Calculated properties

Task: estimate the r2SCAN result for the (11-20) surface of MgCdSSe (P3m1) (10.4 Å film).
Answer: E_vac − E_VBM 6.2 eV

Task: estimate the PBEsol result for a (0001)-oriented film of gadolinium sesquioxide (about 12 Å thick, with S for the outermost O).
Answer: E_vac − E_VBM 7.3 eV

Q: What does HSE06@PBE give for the (110) surface plane of vacancy-ordered double perovskite cesium hexabromoplatinate(IV) (3.8 Å film)?
A: The E_vac − E_VBM is 7.1 eV.

Task: estimate the r2SCAN result for the (11-20) surface plane of Ga2AsSb (P3m1) (6.2 Å film).
Answer: E_vac − E_VBM 5.2 eV

Task: estimate the PBE result for the (11-20) surface plane of Ga5As4Sb (R3m) (6.2 Å film).
Answer: E_vac − E_VBM 4.9 eV

Task: estimate the LDA result for a 2D form of brucite-type H2CdO2 (1 layer).
Answer: E_vac − E_VBM 4.5 eV

Task: estimate the rev-vdW-DF2 result for the (0001) surface plane of α-gallium sesquioxide (11.2 Å film).
Answer: E_vac − E_VBM 7.1 eV

In experiments on SiO2 (amorphous), the ionisation energy is 9.4 eV.
Q: What does HSEsol give for the (110) surface plane of β-cristobalite silicon(IV) oxide (I-42d) (5.3 Å film)?
A: The E_vac − E_VBM is 8.8 eV.